First-principles data

Crystal; Space group; System; Method; Remark; Result
LaCrOSe2; C2/m; (010) surface, 5.8 Å film; HSE06 hybrid DFT; -; max. atomic spin moment m_s 3.649 μB
InGaGe2Te6; P312; -; rVV10; -; ΔH_f -0.12 eV atom⁻¹
Rh2Pt; P-3m1, trigonal; neutral Pt vacancy defect (v_Pt), periodic cell with 27 atoms; HSE06 hybrid DFT; -; electronic DOS in a window of about ±0.4 eV centered on the Fermi energy 0.976 states/eV per atom
Al7P4As3; R3; -; r2SCAN meta-GGA; -; bulk elastic modulus 85 GPa
Ca2AlGeAs(0 1 0) slab; P21/m, monoclinic; t_film = 16.9 Å; r2SCAN meta-GGA; -; calculated electronic band gap 0.70 eV
LiZrRhSn; F-43m, cubic; -; DFT (PBEsol); -; lowest optical phonon frequency at Γ (imaginary shown as negative) 171.5 cm-1
SrRhAs; P63/mmc, hexagonal; substitutional La on the Sr site (La_Sr), on 1 of 8 sublattice sites; HISS; doubtful: the cells may differ in a second way, such as a distortion that only some of them made, so their differences needn't come from the stated change; electronic DOS in a window of about ±0.4 eV centered on the Fermi energy 0.532 states/eV per atom
Ti3Ga2N; P4132; (001) surface, 6.8 Å film; r2SCAN meta-GGA; -; electronic DOS in a window of about ±0.2 eV centered on the Fermi energy 0.659 states/eV per atom
Hf3TiTe8; -; substitutional As on the Te site (As_Te) (next to 3 Hf) in a sheet, on 1 of 24 sublattice sites; HSE06 hybrid DFT; -; electron work function 5.20 eV
LiLaAg2P2; P-3m1; -; PET-OMAD-S (machine-learned potential); -; ΔH_f -0.75 eV atom⁻¹
WRu3CoSi5; P4mm, tetragonal; -; PET-OMat-S (machine-learned potential); -; "Voigt–Reuss–Hill shear modulus 86.29 GPa; VRH Young's modulus 229.9 GPa; elastic modulus C11 351.3 GPa; elastic modulus C12 177.2 GPa; elastic modulus C13 152.5 GPa; elastic modulus C33 392.6 GPa"
CaMg8Rh4; C2/m, monoclinic; -; optB88-vdW; -; electronic DOS in a window of about ±0.4 eV centered on the Fermi energy 0.603 states/eV per atom
Pd4Ag; R-3m, rhombohedral; -; PET-OMat-S (machine-learned potential); -; atomic volume 15.7 Å^3/atom
HP2-SiS2; P21/c; Ge substituting for Si (site 1 of 3), 1 in 12; r2SCAN meta-GGA; -; "unit cell dimension a 7.397 angstrom; lattice parameter b 7.538 angstrom; cell parameter along the c axis 15.08 angstrom; doped-site bond distance d_avg, averaged over the 4 nearest neighbours 2.230 angstrom; change in average atomic volume 0.696 %"
HfTa5Mo6(0 0 1) slab; Immm, orthorhombic; t_film = 13.6 Å; DFT (PBEsol); -; electronic DOS in a window of about ±0.2 eV centered on the Fermi energy 0.909 states/eV per atom
MgCd4Se5; Cm, monoclinic; -; r2SCAN meta-GGA; -; electron band mass 0.13 mₑ